Calculated properties

According to RPBE//rev-vdW-DF2, the reaction Ru(acac)3* → Ru(acac)2* + acac* on Ru(0001) precovered with 3.1 C2H5 per nm² (1.59 nm² cell, acac: acetylacetonate) (remark: a lower path may have been missed; any barrier to entering the layer is left out; only an estimate, as no saddle converged) has an energy of the activated complex relative to the reactant in the gas phase of 3.33 eV.

At the G0W0@ωB97X-D3(BJ)//ωB97X-D3(BJ) level, gaseous Ti(OMe)3(OSiMe3) (name: trimethoxo(trimethylsiloxo)titanium) (remark: not checked against measurements) shows an electron binding energy of occupied level 13, numbered downward from the highest with degenerate levels taken together of 15.5 eV, an electron binding energy of occupied level 14, numbered downward from the highest with degenerate levels taken together of 15.5 eV, an electron binding energy of occupied level 15, numbered downward from the highest with degenerate levels taken together of 15.9 eV, an electron binding energy of occupied level 16, numbered downward from the highest with degenerate levels taken together of 21.9 eV, an electron binding energy of occupied level 17, numbered downward from the highest with degenerate levels taken together of 21.9 eV and an electron binding energy of occupied level 18, numbered downward from the highest with degenerate levels taken together of 22.7 eV.

According to DFT-LDA, a bilayer of GaSe-type GaInSe2 (Se-Ga-In-Se from the bottom) on ZrSe2 midway between AbC AbbA and AbC BccB stacking (stacking sequence read from the bottom up, capital letters denote anions, lattice-matched by strain) (remark: not checked against measurements) has an energy relative to AbC AbbA stacking of 33.88 meV per unit cell, an interlayer distance between facing atomic planes of 3.076 Å and a potential step ΔV (upper minus lower vacuum) of -185.7 mV.

At the r²SCAN+rVV10 level, one Ne atom in amorphous SnO2 (at one cell's bottleneck, in a ring of 5 Sn and 5 O atoms, centred 1.64 Å from the nearest atom of the undisturbed glass, closest contact Ne to O 2.19 Å, at the transition state) (remark: a learned potential made the glass) shows a Bader atomic charge Q(Ne) of -0.07 e, a Δr_max of the host atoms of 0.58 Å and a strain energy stored in the glass of 1.01 eV.

According to rev-vdW-DF2, the band of the O-H stretch of hydrogen-bonded OH bonded to Si (the higher in wavenumber of 2 such; one mode per cell) at the reacting site after the step O-H* + O-Hf(OH)3* → (O)2Hf(OH)2* + H2O (earlier: HfCl4 binds at O-H and loses Cl as HCl, then H2O replaces the grafted group's Cl with OH, releasing HCl (three times)) on amorphous SiO2 surface model (OH coverage = 4.1 nm⁻²) (1.5 nm² surface cell) (remark: such values missed their lab check in r2SCAN+rVV10; one small patch, and a learned potential made the glass; the product may have lower forms) has a vibrational frequency in the harmonic approximation of 3272 cm-1.

At the HSE06 on r²SCAN geometries level, an In atom (neighbours O at 2.01, 2.18, 2.19, 2.31 and 2.34 Å; H at 1.86 Å; nearest metal In at 3.12 Å; 1.86 Å from the defect) at an O vacancy holding one H (charge +1; as H on metal; the missing O was bonded to 3 In and 1 Ga; nearest metals In at 2.0 Å, In at 2.1 Å, Ga at 2.1 Å, In at 2.7 Å and Ga at 3.7 Å) in amorphous In-Ga oxide (In:Ga = 3:1) (remark: such values missed their lab check, which had only other elements; a learned potential made the glass) shows a nuclear quadrupole interaction constant C_Q(¹¹⁵In) of -290 MHz and an electric field gradient asymmetry parameter of 0.67.

According to HSE06 ΔSCF on r²SCAN geometries, a complex of Sn at the Hf position and S at the O position (Sn_Hf–S_O) in monoclinic hafnium oxide in P21/c (charge -2, on the O site with 3 Hf at 2.04 to 2.14 Å, atom: Sn with 6 O at 2.15 to 2.69 Å and 1 S at 2.65 Å, part of the defect) (remark: such values missed their lab check, which had only other elements) has a Sn 3d binding energy minus that of tin substituting for hafnium in charge state 0 of -2.35 eV.

According to r²SCAN+rVV10, an unsupported (101) slab of rutile TiO2 (space group P42/mnm) containing 6 cation layers (1 × (one O → 2 Cl) per face, 2×1 cell, 50 Å²) (remark: not checked against measurements) has an interlayer spacing between cation layers 1 and 2 (numbered from the surface, averaged over both faces) of 2.456 Å, an interlayer spacing between cation layers 2 and 3 (numbered from the surface, averaged over both faces) of 2.508 Å and an interlayer spacing between cation layers 3 and 4 (numbered from the surface, averaged over both faces) of 2.475 Å.

According to rev-vdW-DF2//r²SCAN+rVV10, the reaction HCl(g) → Cl(surface) + 1/2 H2(g) on Co(0001) slab, initially bare, with Cl surface coverage of 6.3 atoms per square nanometre (0.63 nm² supercell) (remark: r2SCAN+rVV10 missed its lab check) has an average reaction energy from zero to this coverage of -1.49 eV.

At the RPBE//rev-vdW-DF2 level, the decomposition of adsorbed cyclo[CH2CH2CHCHCH] to adsorbed cyclopentadiene and adsorbed H on Rh(100) shows an activation barrier relative to the adsorbed reactant of 0.35 eV.

According to r2SCAN meta-GGA, an O atom (bonded to 2 Ga and 1 Zn; 3.03 Å from the defect) at an O vacancy with one H 2.2 Å away (charge -1; as H on metal; the missing O was bonded to 1 In, 1 Ga and 1 Zn; the metals nearest to the vacant site are In at 1.6 Å, Ga at 1.7 Å, Zn at 2.5 Å, Zn at 2.7 Å and Ga at 3.7 Å) in InGaZnO4 (amorphous) (remark: such values missed their lab check; a learned potential made the glass; metals trap two of the electrons, and in HSE06 such forms are almost never as stable as charge +1) has an oxygen-17 quadrupolar coupling C_Q of 4.71 MHz and an electric field gradient asymmetry parameter of 0.47.

According to TASK on r²SCAN geometries, zirconium-doped cubic SrTiO3 (space group Pm-3m), 3.7% Ti-site substitution, 6.2×10²⁰ cm⁻³ (neutral dopants in a periodic supercell, undoped r2SCAN lattice parameters, without SOC) (remark: not checked against measurements; forms that distort the whole host were lower) has a doping-induced shift of the lowest level of the split conduction band edge of 0.022 eV, a spectral weight of the lowest sublevel of the split CBM of 88 %, an energy shift on doping of the second-lowest component of the split conduction band minimum of 0.221 eV and a fraction of conduction-band-edge spectral weight in the second lowest of the split levels of 11 %.

At the DFT (PBEsol) level, Ge randomly substituted for Al in RuAl (ruthenium aluminide) in Pm-3m (Al-site fraction 12%, overall site fraction 6.1/100) shows a theoretical density of 8.40 g cm⁻³ and a volume dilatation referred to a perfect lattice of as many sites (uncertain by no less than 0.5 percentage points) of 0.2 %.

At the r2SCAN meta-GGA level, a complex of an interstitial H atom and Cl at the S position (H_i–Cl_S) in zinc-blende ZnS (charge 0, C2v symmetry, local vibrational mode: the 3rd highest of 4, a bend or wag of H across its bonds to Zn and Zn) shows a vibrational frequency in the harmonic approximation of 704 cm-1, a harmonic frequency calculated in the 64-atom host supercell with one k-point of 696 cm-1 and a harmonic vibrational frequency of the deuterated defect (H → D) of 511 cm-1.

At the r²SCAN+rVV10 level, wurtzite-type AlN with calcium substituted on 8.33% and titanium on 8.33% of the cation sites ((0001) film, 0% biaxial strain, Al40Ca4Ti4N48 SQS cell, homogeneous polarization switching via the h-BN-like structure) shows an average volume per cation in the transition-state structure of 19.58 Å^3, a c/a ratio at the transition state of 1.406 and a computed energy band gap (at the transition state) of 1.29 eV.

At the HISS level, the N_O centre near the interface of Al2SiO5-capped GaN(0001) (amorphous Al2SiO5 side of interface 1, 0.8 Å in, GaN Ga face (0001), bonded to 2 Al + 1 Ga) (remark: one site in one model; the glass itself may hold the carrier; not converged with the cell's size; the same calculation in HSE06 missed its lab check) shows a defect transition level (+3/+2) above EV of GaN of 0.08 eV.

At the r2SCAN meta-GGA level, ZrO2 (polar orthorhombic Pca2₁) doped with In on 6.25% of the cation sublattice and charge-balanced by vacancies on 1.56% of O sites ((111) thin film, +2% epitaxial strain, one Zr30In2O63 SQS supercell, lowest unconstrained path found for ferroelectric switching of 32 f.u.) (remark: not checked against measurements; its saddle is one of uniform reversal) shows a polarization reversal barrier of 13.9 meV per formula unit.

At the r2SCAN meta-GGA level, substitutional W on the Si site at the C core of the basal 30° Shockley partial dislocation in SiC (silicon carbide) in P63mc (4H polytype, Burgers vector 1/3⟨1-100⟩, line along ⟨11-20⟩, glide plane (0001), core structure: glide set, with its core atoms paired along the line, one defect per 12.3 Å of line) (remark: not checked against measurements) shows a Fermi level above the bulk VBM at which the defect at the core changes between charge states +1 and 0 of 1.01 eV, a Fermi level above the bulk VBM at which the defect at the core changes between charge states 0 and -1 of 1.69 eV, a bulk defect level (+2/+1) above Ev of 0.76 eV and a bulk defect level (+1/0) above Ev of 1.34 eV.

At the LAK on r²SCAN geometries level, a Zn atom (bonded to 4 O; 3.77 Å from the defect) at interstitial H (charge +1; as a hydroxyl; nearest metals Ga at 2.5 Å, Zn at 2.5 Å, Zn at 2.8 Å, Ga at 3.0 Å and Zn at 3.3 Å) in amorphous Ga-Zn-O with Ga:Zn = 1:2 (remark: such values missed their lab check; a learned potential made the glass; includes a lasting rearrangement of the glass) shows a zinc-67 quadrupolar coupling C_Q of 28.9 MHz.

At the r2SCAN meta-GGA level, an added Au atom in Ni3Si (trinickel silicide) in Pm-3m (on a Ni site, having kicked out the Ni atom) shows a partial charge on gold from Bader analysis of -0.60 e, an Au magnetic moment of 0 μB, a relaxation volume of 26.3 Å^3, a minimum Au-Ni distance of 2.55 Å and a minimum Au-Si distance of 2.62 Å.

At the r2SCAN meta-GGA level, the (110) surface plane of Ir (iridium) in Fm-3m (16.3 Å thick slab, stepped cleavage, 2.72 × 7.69 Å surface cell, Ir atom 1.23 Å below the topmost atom) (remark: r2SCAN probably overstates the clean faces' magnetism) shows a q_Bader of 0.00 e and a nearest-neighbor Ir-Ir distance of 2.633 Å.

According to PBE0-D3(BJ)/SMD//B3LYP-D4, the solution-phase oxidation by HO2⁻ of the Si–Ge linkage in SiF3–Ge(SiH3)3 (a cluster mimicking SiGe, with water as solvent) (multistep oxidation in 1 M etchant with 3 extra explicit solvent waters) (remark: this method missed its lab check; no saddle was found, so a constrained structure stands in for it) has a G_rel of the 1st TS (forming Si–O bond, 25 °C, zero at separated reactants) of 23.7 kJ mol⁻¹.

According to PBE0-D3(BJ)//ωB97X-D3(BJ), an intermediate in the gas-phase ligand-exchange reaction TiBr4 + Ga(CH3)3 → Ti(CH3)Br3 + Ga(CH3)2Br (singlet, with both the reactant and the product bonds) (remark: not checked against measurements) has a H − H(separated reactants) at 298 K of -2.5 kJ mol⁻¹.

According to DD-PBE0 on HSE06 geometries, a complex of Ti at the Al position and Ga at the Al position (Ti_Al–Ga_Al) in wurtzite aluminum nitride (charge 0, spin 1/2, about C1 symmetry, nucleus: Al with 4 N at 1.86 to 1.90 Å, 3.17 Å from the atom with the most spin) has an aluminum-27 nuclear quadrupole coupling eQV_zz/h of 1.92 MHz and an atomic spin population (Voronoi partitioning) of 0.005 electrons.